Simulation summary

- orthorhombic Fe₅F₁₂ (space group #65): r2SCAN+U volumetric mass density 3.88 g/cm3, E_hull (compound itself excluded from the hull) 44 meV per atom